Computed values

Formula; Case; Functional; Remark; Thermodynamic charge-state transition energy (+1/0) from the valence band top of GaN [eV]
a Ga vacancy near the interface of Al2O3 on GaN(0001); 4.2 Å into the GaN from interface 2, the N face, (000-1), of GaN against Al2O3, at a site bonded to 4 N; r2SCAN; "one site in one model; a metastable level in HSE06; a broken-symmetry spin state; the same calculation in HSE06 missed its lab check"; 0.07